First-principles data

monoclinic HfO2 [P21/c], interstitial Ag, net spin 1 μB at charge 0 and 0 μB at charge -1 by r2SCAN + one-dimensional multiphonon theory with HSE06 coupling (remark: one charge is never the lowest (negative U); near or past the s-wave limit, so it only shows fast capture; such values missed their lab check badly, and real capture can be far faster) => direct multiphonon capture cross-section at 300 K (electron capture at charge 0) 3.9e-13 cm²
zincblende SiGe, Hᵢ, an ordered alloy, net spin 1 μB at charge 0 and 0 μB at charge -1 by DD-r2SCAN + one-dimensional multiphonon theory with HSE06 coupling (remark: one charge is never the lowest (negative U); from an extrapolated curve; near or past the s-wave limit, so it only shows fast capture; depends on where the coupling is taken; such values missed their lab check badly, and real capture can be far faster) => direct multiphonon capture cross-section at 300 K (hole capture at charge -1) 2.4e-13 cm²
bixbyite indium oxide [Ia3̄], P_{O}, net spin 1 μB at charge +4 and 0 μB at charge +3 by DD-r2SCAN + one-dimensional multiphonon theory with HSE06 coupling (remark: it has rearranged away from the named sites; one charge is never the lowest (negative U); one vibration describes it poorly; from an extrapolated curve; near or past the s-wave limit, so it only shows fast capture; such values missed their lab check badly, and real capture can be far faster) => direct multiphonon capture cross-section at 300 K (electron capture at charge +4) 1.9e-15 cm²
4H-silicon carbide, Co_{Si}, on the hexagonal site of Si, net spin 1 μB at charge 0 and 2 μB at charge -1, in a metastable form at charge -1 by HISS + one-dimensional multiphonon theory with HSE06 coupling (remark: from an extrapolated curve; other routes probably dominate; such values missed their lab check badly, and real capture can be far faster) => direct multiphonon capture cross-section at 300 K (hole capture at charge -1) 2.2e-18 cm²